{"formula": "SrCu2Si2", "sg": "I4/mmm", "xc": "r²SCAN+rVV10", "net magnetic moment [μB/atom]": 0.00}
{"formula": "Li6Ba2Au", "sg": "P4mm, #99", "xc": "r²SCAN+rVV10", "net magnetic moment [μB/atom]": 0.00}
{"formula": "TlSr2SbO6", "sg": "R3", "xc": "HSE", "net magnetic moment [μB/atom]": 0.00}
{"formula": "LaC6", "sg": "P6/mmm, #191", "xc": "GGA-PBEsol", "net magnetic moment [μB/atom]": 0.00}